First-principles data

Calculations on a shorted SrRuO3(001)/BaTiO3(001)/SrRuO3(001) MFM stack (tetragonal P4mm ferroelectric, RuO2 electrode termination) (17 cation layers, BaO-terminated, -3% biaxial strain, cubic perovskite SrRuO3 strained to match the film, abrupt interfaces, single domain) with LDA on r2SCAN+rVV10 geometries (remark: not checked against measurements; sensitive to the k-mesh; sensitive to spin; carriers spilled into the film in r2SCAN+rVV10, so barriers and fields reflect a pinned band edge, not the interface) yield an out-of-plane electric field in the film (negative if it opposes the polarization) of -3.6 MV/cm.
Calculations on a short-circuited Re(0001)/wurtzite Al0.67Sc0.33N(0001)/Re(0001) capacitor (monodomain film with 8 cation planes and abrupt contacts, chemically ordered with the minority cation in zigzag chains, lattice mismatch taken up by straining the hcp Re) with r2SCAN+rVV10 (remark: not checked against measurements) yield an out-of-plane electric field in the film (negative if it opposes the polarization) of 0.6 MV/cm.
With PBEsol on r2SCAN+rVV10 geometries, we obtain for a shorted metal-ferroelectric-metal structure of Pca2_1 Hf0.5Zr0.5O2(001) with Mo(110) as top and bottom electrodes (abrupt-interface single-domain slab with 8 cation planes, ordered cation arrangement, -1% equibiaxial strain, film lattice imposed in plane on bcc Mo, zero of polarization at cubic fluorite) (remark: not checked against measurements) an out-of-plane electric field in the film (negative if it opposes the polarization) of 0.0 MV/cm.
Calculations on a shorted metal-ferroelectric-metal structure of Pca2_1 Hf0.5Zr0.5O2(111) with Ru(0001) as top and bottom electrodes (6 cation planes thick, ordered alloy, hcp Ru strained to fit the film, abrupt single-domain model, polarization counted from cubic fluorite, with Ta in place of all the outermost cations and 1/2 O added for each outermost cation at its top interface, polarized toward the top interface) with TASK on r2SCAN+rVV10 geometries (remark: not checked against measurements; the film became distorted at an interface) yield an out-of-plane electric field in the film (negative if it opposes the polarization) of -3.7 MV/cm.
Calculations on a short-circuited MoSi2(110)/wurtzite GaN(0001)/MoSi2(110) capacitor (8 cation planes thick, tetragonal MoSi2 strained to fit the film, single domain) with r2SCAN+rVV10 (remark: not checked against measurements; the electrode is strained by up to 5.8%; an electrode reconstructed; an interface reacted) yield an out-of-plane electric field in the film (negative if it opposes the polarization) of 3.6 MV/cm.
With PBEsol on r2SCAN+rVV10 geometries, we obtain for a shorted metal-ferroelectric-metal structure of Pca2_1 Hf0.5Zr0.5O2(001) with Ir(110) as top and bottom electrodes (monodomain ordered-alloy ferroelectric 8 cation layers thick, fcc Ir constrained to its in-plane lattice, abrupt interfaces, polarization with respect to Fm-3m fluorite) (remark: not checked against measurements) an out-of-plane electric field in the film (negative if it opposes the polarization) of 0.5 MV/cm.
With TASK on r2SCAN+rVV10 geometries, we obtain for a shorted capacitor of tetragonal (P4mm) PbTiO3 (001) between Pd(001) electrodes (17 cation planes thick, ending in TiO2, fcc Pd strained to fit the film, abrupt single-domain model) (remark: not checked against measurements; carriers spilled into the film in r2SCAN+rVV10, so barriers and fields reflect a pinned band edge, not the interface) an out-of-plane electric field in the film (negative if it opposes the polarization) of -3.8 MV/cm.
With PBEsol on r2SCAN+rVV10 geometries, we obtain for the Al(001)/P4mm-BaTiO3(001)/Al(001) junction in short circuit (16 cation planes thick, ending in TiO2 below and BaO above, fcc Al strained to fit the film, abrupt single-domain model, polarized away from the top interface) (remark: not checked against measurements; an electrode reconstructed; carriers spilled into the film in r2SCAN+rVV10, so barriers and fields reflect a pinned band edge, not the interface) an out-of-plane electric field in the film (negative if it opposes the polarization) of 1.0 MV/cm.